DFT results

Calculations on the KB₄C₂N₃ (100) surface (Amm2) with r2SCAN yield a specific surface energy of 0.29 J/m^2.
With HSE06, we obtain for Nb₄KrF₂₂ (P1) a calculated band-gap energy of 5.49 eV.
Calculations on Ca₁₅RuO₁₆ (Im3̄m) with the study of doping limits (r2SCAN, against HSE06's band edges) yield a p-type doping limit above the VBM of -0.74 eV and an n-type dopability limit below the conduction-band minimum (CBM) of 2.73 eV.
Calculations on BiAlF₆ (R3̄) with HSE06 yield a calculated band-gap energy of 7.07 eV.